Calculated properties

formula & symmetry & system & theory & remark & surface energy [J/m²] \\
\hline
(100) ordered Cs0.5Rb0.5HCl2 surface & I422 & film thickness 14.3 Å & LDA & doubtful: it includes the strain energy of another functional's geometry & 0.2 \\
CaIn3Bi2 & C2/c & (110) surface, 11.2 Å film & WC & doubtful: it includes the strain energy of another functional's geometry & 0.5 \\
(010) UReB4 surface & Cmmm & film thickness 9.3 Å & r²SCAN+SOC & doubtful: it includes the strain energy of another functional's geometry & 2.8 \\
(100) Fr5AuBr4 surface & I4/mmm & film thickness 10.3 Å & PET-MAD-S 1.6 (machine-learned potential) & - & 0.2 \\
(001) ordered PbS0.75Se0.25 surface & Pmmn & film thickness 16.8 Å & r2SCAN & - & 0.3 \\
(010) Cu2GeS2Se surface & Imm2 & film thickness 22.4 Å & SevenNet-0 (machine-learned potential) & - & 0.3 \\
(100) BaMgAg2In surface & I-4m2 & film thickness 4.5 Å & r2SCAN & - & 0.7 \\
(001) CaZnP surface & C2/m & film thickness 6.3 Å & LDA+U & doubtful: it includes the strain energy of another functional's geometry & 0.6 \\
(11-20) Pt2Pd7 surface & P-31m & film thickness 9.5 Å & HISS & doubtful: it includes the strain energy of another functional's geometry & 1.6 \\
(100) SrRhGa3 surface & I4mm & film thickness 10.8 Å & HSE06 & doubtful: it includes the strain energy of another functional's geometry & 0.9 \\
(100) IrSn4 surface & P4/nbm & film thickness 9.5 Å & PET-OMAD-S (machine-learned potential) & - & 1.0 \\
(100) BaCuAs surface & I41md & film thickness 8.8 Å & r2SCAN & - & 0.9 \\
YNb2O6 & C2/m & (010) surface, 5.7 Å film & SevenNet-0 (machine-learned potential) & - & 0.6 \\
(10-10) Fe2PtNi surface & R-3m & film thickness 6.8 Å & HSE06 & doubtful: it includes the strain energy of another functional's geometry & 1.7 \\
(100) Rb2PBr5 surface & I4mm & film thickness 15.4 Å & r2SCAN & - & 0.1 \\
Zr2MoAu & P4/mmm & (110) surface, 4.8 Å film & PBEsol & - & 1.8 \\
(110) Ag3In2Sn2 surface & C2/m & film thickness 9.0 Å & rev-vdW-DF2 & doubtful: it includes the strain energy of another functional's geometry & 0.5 \\
(110) VRh2Ga surface & P4/mmm & film thickness 3.9 Å & r2SCAN & - & 2.2 \\
(100) Mg5HfAu6 surface & C2/m & film thickness 13.9 Å & PBEsol & - & 0.9 \\
(110) lithium zinc germanate surface & Pmn21 & film thickness 8.2 Å & vdW-DF2 & doubtful: it includes the strain energy of another functional's geometry & 0.8 \\
(100) SrNi2Sb2 surface & P4/nmm & film thickness 8.9 Å & HSE06 & doubtful: it includes the strain energy of another functional's geometry & 0.7 \\
CdZn4S2Se3 & Imm2 & (100) surface, 5.9 Å film & PBEsol & - & 0.5 \\
(110) V3W6Cr2 surface & C2/m & film thickness 12.7 Å & N12 & doubtful: it includes the strain energy of another functional's geometry & 3.6 \\
(11-20) La2AgIn3 surface & P3m1 & film thickness 4.9 Å & PET-OMAD-S (machine-learned potential) & - & 0.9 \\